According to PBEsol, a neutral Al-on-Ru antisite in RuCoAl2 [P4/mmm] (32-atom cell) has a density of states N(E) averaged over approximately E_F ± 0.4 eV of 0.488 states/eV per atom.

At the PBEsol level, TiTa3Nb2N6 [Pm] shows a density of states N(E) averaged over approximately E_F ± 0.4 eV of 0.288 states/eV per atom.